Calculated properties

compound, case, functional, remark, result
a bilayer of H-WSTe (S-W-Te from the bottom) on MoSe2 in AbA BcB stacking, "sites lettered from the bottom, anions in capitals, strained to a common lattice", HSE06 on r²SCAN+rVV10 geometries, not checked against measurements, valence band maximum at the Γ point with respect to the top-surface vacuum level -4.002 eV; layer-projected weight of the valence band maximum (VBM) on layer 1 from the bottom 50 %; layer-projected weight of the valence band maximum (VBM) on layer 2 from the bottom 50 %; conduction band minimum at 0.56 of the way along Γ–K relative to the top vacuum level -2.859 eV; CBM weight on layer 1 from the bottom 5 %; CBM weight on layer 2 from the bottom 95 %
2L HfSe2 with antiparallel AbC-AcB stacking order, "under a vertical pressure of 2 GPa, sites lettered from the bottom, anions in capitals", optB86b-vdW, not checked against measurements, energy of the valence band top measured from the vacuum level above -5.530 eV; conduction band edge with respect to the vacuum level above the slab -5.124 eV
antiparallel bilayer of boron phosphide on MoS2 in AbA Cb stacking, "sites lettered from the bottom, anions in capitals, strained to a common lattice", LDA, not checked against measurements, energy of the valence band top measured from the vacuum level above -5.333 eV; conduction band edge with respect to the vacuum level above the slab -4.538 eV
antiparallel bilayer of GaS in AbbA CbbC stacking, "sites lettered from the bottom, anions in capitals", rev-vdW-DF2, not checked against measurements, energy of the valence band top measured from the vacuum level above -6.129 eV; conduction band edge with respect to the vacuum level above the slab -4.103 eV